## monoclinic hafnium dioxide (space group #14), ($\mathrm{In_{Hf}}$–$\mathrm{Nb_{Hf}}$) defect complex, charge -1, spin 1/2, about C1 symmetry, nucleus: Hf with 7 O at 2.03 to 2.25 Å, 3.42 Å from the atom with the most spin
PBEsol on HSE06 geometries results
remark: hardly checked against measurements for such a metal; the isotropic part lacks core polarization
isotropic hyperfine coupling constant of ¹⁷⁷Hf: 25.6 MHz
¹⁷⁷Hf anisotropic hyperfine parameter b (A∥ = a + 2b): 0.72 MHz

## a-SiO$_2$ surface at a coverage of 4.1 OH/nm², band of the Si-O stretch of OH bonded to Si (mixed with the bend of OH bonded to Si; motion of the slab's own bonds; the higher in wavenumber of 2 such; one mode per cell) at the reacting site after the step O-H* + SiCl4 → O-SiCl3* + HCl, computational cell 1.5 nm² in area
rev-vdW-DF2 results
remark: such values missed their lab check in r2SCAN+rVV10; one small patch, and a learned potential made the glass; the product may have lower forms; less sure, as it couples to atoms that were held
harmonic frequency: 939 cm⁻¹